Calculations on the (0001) surface of Y5Ge3 (P63/mcm) with r2SCAN+rVV10 yield a γ_surf of 1.4 J/m^2.
With r²SCAN, we obtain for the (121) surface plane of TiAu4 (I4/m, no. 87) a γ_surf of 1.2 J/m^2.
With r2SCAN+rVV10, we obtain for the (211) surface plane of HgSb2 (I4122, no. 98) (remark: perhaps lowered by a distortion) a γ_surf of 0.3 J/m^2.
With r²SCAN, we obtain for the (101) surface of Ti3Nb2C5 (C2/m) a γ_surf of 1.6 J/m^2.
With r²SCAN, we obtain for the (111) surface plane of ScTi3C4 (Pm-3m, no. 221) a γ_surf of 1.9 J/m^2.
Calculations on the (100) surface of NiBe (Pm-3m) (no spin) with r²SCAN yield a γ_surf of 2.8 J/m^2.
Calculations on the (11-22) surface plane of Zr5GaSn3 (P63/mcm, no. 193) with PBEsol yield a γ_surf of 1.7 J/m^2.
With r²SCAN, we obtain for the (321) surface of Zr2Al (I4/mcm) a γ_surf of 1.9 J/m^2.
Calculations on the (331) surface plane of NaTl-type NaIn with r²SCAN yield a γ_surf of 0.4 J/m^2.
Calculations on the (110) surface plane of Ti4N (Cmmm, no. 65) with r²SCAN yield a γ_surf of 2.2 J/m^2.
With r²SCAN, we obtain for the (110) surface plane of Mo4Cr3 (I4/mmm, no. 139) (no spin) a γ_surf of 3.0 J/m^2.
With r²SCAN, we obtain for the (010) surface plane of Li4PdSn (Cmcm, no. 63) a γ_surf of 0.7 J/m^2.
Calculations on the (101) surface plane of Cu2SnTe2Se (Imm2, no. 44) with r2SCAN+rVV10 yield a γ_surf of 0.4 J/m^2.
Calculations on the (101) surface plane of TlSr8Al11O24Se2 (P-4, no. 81) with r²SCAN yield a γ_surf of 1.1 J/m^2.
With r²SCAN, we obtain for the (010) surface plane of Mg2ZnS3 (Cc, no. 9) a γ_surf of 0.6 J/m^2.
With r²SCAN, we obtain for the (311) surface plane of W3Cr (Fm-3m, no. 225) a γ_surf of 3.6 J/m^2.
Calculations on the (114) surface plane of ordered MgTe0.5Se0.0625S0.4375 (I-4, no. 82) with r²SCAN yield a γ_surf of 0.5 J/m^2.
With r²SCAN, we obtain for the (10-17) surface plane of ThHfN2 (R-3m, no. 166) a γ_surf of 1.7 J/m^2.
Calculations on the (20-1) surface of Sr8Zr7RuO24 (P-1) with r²SCAN yield a γ_surf of 1.3 J/m^2.
Calculations on the (100) surface of Nb14S5 (Pnma) with r2SCAN+rVV10 yield a γ_surf of 2.0 J/m^2.
Calculations on the (102) surface plane of MgZr2N3 (Pnma, no. 62) with r²SCAN yield a γ_surf of 1.5 J/m^2.
With r²SCAN, we obtain for the (10-10) surface plane of SmFe4Co (P-6m2, no. 187) a γ_surf of 1.9 J/m^2.
Calculations on the (112) surface of KNd2NbO6 (P21/c) with r²SCAN yield a γ_surf of 0.9 J/m^2.
With r²SCAN, we obtain for the (301) surface plane of LiNd2Si2 (P4/mbm, no. 127) (remark: perhaps lowered by a distortion) a γ_surf of 1.1 J/m^2.